HSE06 (on a learned potential's structures, which DFT didn't relax again where its forces were small, with any size correction from that potential's own relaxations, and in HSE06's lattice) gives orthorhombic lanthanum vanadite (remark: here with no correction for the supercell's size) a HSE06 3D percolation barrier for interstitial H migration of 0.48 eV.
a search for hops corrected in HSE06 (with a learned potential, which alone relaxed some or all structures) predicts that GdPaO4 in P4/mmm (ion: H, by: interstitial, directions: 3) has a HSE06 3D percolation barrier for interstitial H migration of 0.48 eV.
a search for hops corrected in HSE06 (with a learned potential, which alone relaxed some or all structures) gives Nd3Fe5O12 in Ia-3d (ion: H, by: interstitial, directions: 3) a HSE06 3D percolation barrier for interstitial H migration of 0.46 eV.
a search for hops corrected in HSE06 (with a learned potential, which alone relaxed some or all structures) gives Ba3Fe2Ta6O21 in C2/c a HSE06 3D percolation barrier for interstitial H migration of 0.90 eV.
a search for hops corrected in HSE06 (with a learned potential, which alone relaxed some or all structures) gives DyPaO4 in P4/mmm (ion: H, by: interstitial, directions: 3) a HSE06 3D percolation barrier for interstitial H migration of 0.63 eV.
HSE06 (on a learned potential's structures, which DFT didn't relax again where its forces were small, with any size correction from that potential's own relaxations, and in HSE06's lattice) gives zircon-type tantalum borate (ion: H, by: interstitial, directions: 3) a HSE06 3D percolation barrier for interstitial H migration of 0.98 eV.
HSE06 (on a learned potential's structures, which DFT didn't relax again where its forces were small, with any size correction from that potential's own relaxations, and in HSE06's lattice) predicts that scheelite-type YVO4 in I41/a (ion: H, by: interstitial, directions: 3) has a HSE06 3D percolation barrier for interstitial H migration of 0.61 eV.
a search for hops corrected in HSE06 (with a learned potential, which alone relaxed some or all structures) predicts that Li3VO4 (lithium orthovanadate) in I-43m (remark: here with no correction for the supercell's size) has a HSE06 3D percolation barrier for interstitial H migration of 0.79 eV.
HSE06 (on a learned potential's structures, which DFT didn't relax again where its forces were small, with any size correction from that potential's own relaxations, and in HSE06's lattice) gives scheelite-type scandium vanadate in I41/a (ion: H, by: interstitial, directions: 3) a HSE06 3D percolation barrier for interstitial H migration of 0.64 eV.
a search for hops corrected in HSE06 (with a learned potential, which alone relaxed some or all structures) gives molybdenum trioxide-II in P21/m (ion: H, by: interstitial, directions: 3) a HSE06 3D percolation barrier for interstitial H migration of 0.66 eV.